Computed values

Within DFT (r2SCAN), an O vacancy with 2 N in place of 2 O beside it near the interface of amorphous Al2O3 on bixbyite In2O3(001) (0.0 Å from interface 1, on the bixbyite In₂O₃ side) (remark: one site in one model; a metastable level in HSE06; the defect moves or rebonds away from this site; includes a wider rearrangement of the stack; the same calculation in HSE06 missed its lab check) is found to have a transition level above valence band of bixbyite In2O3 (+1/0) of 1.03 eV.